Compound; Space group; Method; Remark; Result
film of orthorhombic OsP₂(101) on cubic Ge(110), lattice match 3; -; r²SCAN+rVV10; -; "work of separation 2.24 J/m²; shortest distance across 2.39 Å; interface dipole 0.292 eV"
film of rhombohedral MgPdF₆(0001) on SiO₂(101) (P4₁2₁2); -; r²SCAN+rVV10; -; "shortest distance across 1.58 Å; interface dipole 0.399 eV"
film of hexagonal V₂AlC(0001) on cubic PbS(100), lattice match 3; -; r²SCAN+rVV10; -; "shortest distance across 2.27 Å; interface dipole 0.610 eV"
trigonal BaMg₂Bi₂(101̄1) covered by perovskite KMgH₃(110); -; r²SCAN+rVV10 with HSE06 band edges; -; "valence offset (film less substrate) -2.89 eV; conduction offset (film less substrate) 0.160 eV"
film of α-Ti₃AlC₂(0001) on rhombohedral MgTiO₃(011̄2); -; r²SCAN+rVV10; -; "shortest distance across 1.93 Å; interface dipole 1.75 eV"
film of zinc-blende ZnTe(100) on rhombohedral LaCuO₂(011̄2); -; r²SCAN+rVV10; -; "work of separation 0.746 J/m²; shortest distance across 1.96 Å; interface dipole 1.51 eV"
film of cubic Fe(100) on rock-salt MgO(100); -; r²SCAN+rVV10; this method failed a lab check: work of separation; work of separation 2.01 J/m²
film of cubic InP(110) on cubic antiperovskite Ca₃PN(110); -; r²SCAN+rVV10; -; "work of separation 0.877 J/m²; shortest distance across 2.19 Å; interface dipole 2.54 eV"
film of rock-salt CdO(100) on hexagonal MoSe₂(0001); -; r²SCAN+rVV10; -; "work of separation 0.555 J/m²; shortest distance across 3.05 Å; interface dipole -0.0132 eV"
Ga₀.₄₃₇₅In₀.₅₆₂₅P/Ge interface, strained to GaAs (110); -; HSE06 + spin-orbit coupling; -; "hole barrier from the first layer into the second -0.959 eV; computed first layer's gap 1.85 eV; computed second layer's gap 0.711 eV"
hexagonal MoTe₂(0001) covered by trigonal MgBe₂N₂(0001); -; r²SCAN+rVV10 with HSE06 band edges; -; "valence offset (film less substrate) -0.634 eV; conduction offset (film less substrate) 3.58 eV"
Ni₃FeS₄; P4̄3m; r2SCAN; -; "density 4.39 g/cm³; energy above competing phases 43 meV/atom; cohesive energy 4.26 eV/atom; states at Fermi level 0.50 per eV per atom"
P3121 Te(10-10) on Pm-3m KHgF3(100); -; r²SCAN+rVV10 with HSE06 band edges; -; "valence offset (film less substrate) 1.96 eV; conduction offset (film less substrate) 0.203 eV"
matlockite-type PbBrF(001) covered by orthorhombic YF₃(010); -; r²SCAN+rVV10 with HSE06 band edges; -; "valence offset (film less substrate) -3.39 eV; conduction offset (film less substrate) 3.67 eV"
Pm-3n W(111) on P63/mmc SrIn2P2(0001); -; r²SCAN+rVV10; this method failed a lab check: work of separation; work of separation 3.38 J/m²
I41/amd Sn(101) on P-3m1 La2O3(0001); -; r²SCAN+rVV10; this method failed a lab check: work of separation; work of separation 0.592 J/m²
film of tetragonal ZrSiSe(001) on tetragonal ZnSnAs₂(100); -; r²SCAN+rVV10; this method failed a lab check: work of separation; work of separation 0.207 J/m²
Fe3Si; Fm-3m; r2SCAN; -; "work of adhesion to Zn(0001) by r2SCAN 2.11 J/m²; energy of the interface with Zn(0001) by r2SCAN 0.42 J/m²; wetting ratio with Zn(0001) by r2SCAN 2.706"
cubic SiC₂N₄(110) covered by tetragonal AlInP₂(100) [zincblende (110)]; -; r²SCAN+rVV10 with HSE06 band edges; -; "valence offset (film less substrate) 2.08 eV; conduction offset (film less substrate) -1.29 eV"
perovskite GdScO₃(100) covered by cubic ZnS(110); -; r²SCAN+rVV10 with HSE06 band edges; 4f levels left out; "valence offset (film less substrate) 1.61 eV; conduction offset (film less substrate) -1.26 eV"
film of cubic Y₂O₃(110) on cubic GaSb(110); -; r²SCAN+rVV10; -; "work of separation 0.556 J/m²; shortest distance across 1.88 Å; interface dipole -1.36 eV"
orthorhombic Ag₂SO₄(011) covered by cubic PbS(110), lattice match 2; -; r²SCAN+rVV10 with HSE06 band edges; -; "valence offset (film less substrate) 1.58 eV; conduction offset (film less substrate) -1.14 eV"
monolayer GaTe on Ti(0001); -; r²SCAN+rVV10; -; "unrelaxed work of separation 1.52 J/m²; spacing 2.46 Å; work function of the contact 4.54 eV; change of vacuum level on adding the sheet -0.314 eV"
Ru/InAs(001) metal-semiconductor junction; -; r²SCAN with HSE06 band edges; "this method failed a lab check: a barrier's change between two contacts on one III–V crystal; this method failed a lab check: a barrier's change between two nitrides or other such compounds on Si or Ge"; "electron barrier -0.328 eV; hole barrier 0.577 eV"
I4/mmm Pt2Si(100) on P-3m1 CaMg2Sb2(0001), fit 2; -; r²SCAN+rVV10 with HSE06 band edges; this method failed a lab check: a barrier's change between two metals on one substrate; "electron barrier 0.703 eV; hole barrier 0.472 eV"
tetragonal Sr₂TiO₄(001) covered by perovskite LaLuO₃(100); -; r²SCAN+rVV10 with HSE06 band edges; -; "valence offset (film less substrate) -0.305 eV; conduction offset (film less substrate) 2.72 eV"
film of cubic Gd₂O₃(110) on cubic GaSb(110); -; r²SCAN+rVV10; -; "work of separation 0.584 J/m²; shortest distance across 1.87 Å; interface dipole -1.41 eV"
film of tetragonal Sn(101) on hexagonal Ti(101̄1), lattice match 4; -; r²SCAN+rVV10; -; "work of separation 2.93 J/m²; shortest distance across 2.75 Å; contact potential 0.304 eV"
film of Sn(100) on Sn-terminated 211 MAX-type Ti₂SnC(0001); -; r²SCAN+rVV10; -; "work of separation 1.27 J/m²; work of adhesion (at most twice the metal's surface energy) 1.19 J/m²; contact angle 0 degrees; spacing 2.84 Å"
P63/mmc Pm(0001) on C2/m NbAs2(001); -; r²SCAN+rVV10; -; "work of separation 3.73 J/m²; shortest distance across 2.73 Å; contact potential -2.07 eV"
film of cubic GeTe(110) on orthorhombic Sr₂SnS₄(010), lattice match 2; -; r²SCAN+rVV10; -; "work of separation 0.445 J/m²; shortest distance across 2.54 Å; interface dipole 0.755 eV"
P63/mmc Co(10-10) on Pnma SrCaSi(001); -; r²SCAN+rVV10; this method failed a lab check: work of separation; work of separation 2.12 J/m²